First-principles data

With r2SCAN meta-GGA, we obtain for interstitial Ni in Lu2O3 (space group Ia-3) an E_bind (single Ni interstitial) of -3.39 eV, a change in cell volume induced by one extra nickel atom of 11.3 Å³ and a change in total cell magnetisation on addition of one nickel atom of 0.00 μB.
With r2SCAN+rVV10, we obtain for the (010) surface of PtGa3(NO2)4(NO3)16 (space group C2) (remark: perhaps lowered by a distortion) a surface formation energy of 0.16 J/m².
With r2SCAN meta-GGA, we obtain for Zr2Cu2Ga3 (space group I4/mmm) a V/N of 16.2 Å3/atom.
With r2SCAN meta-GGA, we obtain for Pd₂Th₂NdSi₄ (space group C2/m) (remark: 4f moments left out) a total magnetic moment per atom of 0.00 μB/atom.
With r2SCAN meta-GGA, we obtain for MnFeAl (space group P-3m1) (no spin) a V/N of 11.1 Å3/atom.
Calculations on filled skutterudite Ru₄CaAs₁₂ with r2SCAN meta-GGA yield a modulus of elasticity in shear of 73 GPa and an elastic modulus (E) of 186 GPa.
With r2SCAN meta-GGA, we obtain for Zr2N (space group I41/amd) a total magnetic moment per atom of 0.00 μB/atom.
Calculations on Ga₇InAs₈ (space group F4̄3m) with r2SCAN meta-GGA yield a total magnetic moment per atom of 0.00 μB/atom.
Calculations on NiNd₂BaO₅(010) surface (space group Immm) with band alignment (HSE06, as a correction to r2SCAN) (remark: about 0.9 eV more on a face of like energy; 4f levels left out) yield a ΔE_c relative to InP (HSE06) of 1.75 eV.
Calculations on Al₂Ge₂O₇ (space group C2/c) with a search for hops corrected in HSE06 (with a learned potential, which alone relaxed some or all structures) yield an E_m (Cu_i, lowest-barrier path, HSE06) of 0.409 eV.
With the RPA on formation and cohesion (on r2SCAN's orbitals), we obtain for In₆Li₂Na (space group Immm) an atomisation energy per atom within the random phase approximation (RPA) of 2.25 eV/atom.
With r2SCAN+rVV10, we obtain for Nb₄Ra₅O₁₅(0001) surface (space group P3̄m1) an ionization potential (IP) of 4.91 eV.
With r2SCAN meta-GGA, we obtain for Sn₂Nb₃Ti₃(101̄1) surface (space group R32) an adsorption energy of intact H₂O (r²SCAN) of -0.90 eV.
With r2SCAN meta-GGA, we obtain for TaZrC(001) surface (space group C2/m) a surface formation energy of 2.08 J/m².
With r2SCAN meta-GGA, we obtain for the (10-11) surface of AgMo6S8 (space group R-3) (remark: on (10−11), C next to Mo, H to S) an E_FS(CH₄ dissociation, adjacent fragments, r²SCAN) of 1.09 eV.
Calculations on Mn₄Ni₂Zn₃O₁₂ (space group C2/c) with r2SCAN+U yield a V/N of 10.3 Å3/atom.